Calculated properties

Crystal, Space group, System, Functional, Remark, Result, measured
Cd4SSe2Te, Pm, -, PBEsol, -, electron effective mass 0.06 m_e, -
Ba2SnTiO6, #123, "(001)-plane biaxial strain: +4.5%, cell clamped out of plane", PET-OMat-S (machine-learned potential), -, lowest optical-branch frequency at the BZ center (negative for an imaginary mode) -368.8 1/cm, -
ScAl2N3, #186, [1-100]–[11-20] shear strain: +2.25%, HSEsol, -, theoretical minimum direct band gap 4.496 eV, -
Cs2TlFeF6, Fm-3m, +2.25% shear strain between [110] and [001], LDA, -, magnetic moment per atom 0.50 Bohr magnetons per atom, -
TaMo2N3, #164, P = 9 GPa, PBEsol, -, "near-Fermi-level density of states (DOS, window half-width ≈ 0.2 eV) 0.547 states/eV per atom", -
aluminum nitride (AlN), #225, biaxially strained by -2% in the (111) plane, PBE, -, strain energy per atom 15.38 meV atom⁻¹; mean biaxial stress (tension positive) -15.25 GPa, -
WZ aluminum arsenide, -, -, r2SCAN+D3(BJ), doubtful: it includes the strain energy of another functional's geometry, ΔE_f -0.60 eV per atom, AlAs (F-43m): formation enthalpy = -27.8 kcal/mol (298 K)
ZnNi2O4, I41/a, -, r²SCAN, -, magnetic moment per atom 0.29 Bohr magnetons per atom, -
W3MoS8, Imm2, -1% biaxial strain in the (010) plane, r²SCAN, doubtful, electron effective mass 0.51 m_e, -
In3PSb2, P3m1, -, PET-MAD-S 1.6 (machine-learned potential), -, C44 20.09 GPa, -
CsLaSn2O6, #121, -, MACE-MPA-0 (machine-learned potential), -, ΔE_f -2.10 eV per atom, -
hexagonal-diamond germanium, #194, -, PBEsol, -, Voigt–Reuss–Hill shear modulus 47.15 GPa; modulus of elasticity (Hill average) 114.1 GPa; C11 135.4 GPa; C12 36.52 GPa; C13 23.56 GPa; C33 153.0 GPa, "Ge (Fd-3m): shear modulus = 56.4 GPa (isotropic-solid value), Young's modulus = 131.6 GPa (isotropic aggregate from single-crystal elastic data)"
LiNbO3-type nickel titanate, -, biaxially strained by +1% in the (0001) plane, PBE, -, theoretical minimum direct band gap 1.233 eV, -
GaAlN2, #156, P = 7.5 GPa, r²SCAN, -, theoretical minimum direct band gap 3.689 eV, -
Nb4VCr2N7, #12, -, PBEsol, doubtful, unit-cell edge length a 9.525 Å; b 4.259 Å; cell parameter along the c axis 6.784 Å; ρ 7.618 g/cm³; average distance from each atom to its closest neighbor 2.077 Å; β (conventional cell) 98.32 deg, -
ZnAl2S2Se2, Cmm2, -, PBE, -, ΔE_f -0.93 eV per atom, -